crystal & space group & system & functional & remark & result \\
\hline
Al3PAs2 & P6_3mc, hexagonal & - & GFN1-xTB (tight binding) & - & lowest optical phonon at the zone centre (negative if imaginary) 37.29 cm⁻¹ \\
HfMo2O8 (hafnium molybdate) & P-3m1, trigonal & -2.4% (0001) biaxial strain & rVV10 & - & energy relative to the unstrained cell 6.355 meV/atom; mean in-plane stress, positive in tension -2.618 GPa \\
FeTaF6 & Fm-3m, cubic & +2% axial strain in the [001] direction & r2SCAN & - & magnetic moment 0.38 μB per atom \\
Ni2Cu3 & C2/m, monoclinic & - & MACE-MPA-0 (machine-learned potential) & without LO-TO splitting & highest zone-center phonon 229 cm⁻¹ \\
ordered CdSnAs0.5Sb1.5 & C2, monoclinic & +3% axial strain in the [100] direction & HSE06 & - & energy relative to the unstrained cell 5.149 meV/atom; uniaxial stress, positive in tension 1.611 GPa \\
ordered PbSnSe0.5Te1.5 & R3m, rhombohedral & +1% (0001) biaxial strain & MACE-MPA-0 (machine-learned potential) & - & lowest optical phonon at the zone centre (negative if imaginary) 13.85 cm⁻¹ \\
Ca3Au2 & P-3m1, trigonal & - & WC & - & density of states within about 0.2 eV of the Fermi level 0.684 states/eV per atom \\
LaYV2O8 & I-4m2 & - & r2SCAN & - & mean electronic relative permittivity 3.953; long-wavelength refractive index (mean over directions) 1.988; birefringence (extraordinary less ordinary index) 0.196 \\